Simulation summary

Calculations on Sc₆TeSe (Amm2, No. 38) with HISS+SOC yield a calculated band-gap energy of 0.00 eV.
Calculations on a (10-11) film of Cr₆Ta₇ (about 8 Å thick, with W for the outermost Cr) with MS1 yield a calculated band-gap energy of 0.00 eV.
With DD-r2SCANH, we obtain for RhLiNaKH₆ (F4̄3m, No. 216) a calculated band-gap energy of 5.18 eV.
Calculations on the (001) surface of wolframite-type FeMoO4 (P2/c) (4.9 Å film) with hybrid DFT (HSE06) yield a calculated band-gap energy of 2.41 eV.